crystal & space group & system & theory & remark & isotropic hyperfine coupling constant of ¹⁷⁷Hf [MHz] & b(¹⁷⁷Hf) in A∥ = a + 2b [MHz] \\
\hline
monoclinic HfO2 & P2_1/c & point defect Hf_i, charge +3, spin 1/2, about C1 symmetry, nucleus: Hf with 7 O at 2.06 to 2.19 Å, 3.28 Å from the atom with the most spin & r²SCAN on HSE06 geometries & hardly checked against measurements for such a metal; the orbital term is left out, and may be large; the isotropic part lacks core polarization & 5.93 & 0.21 \\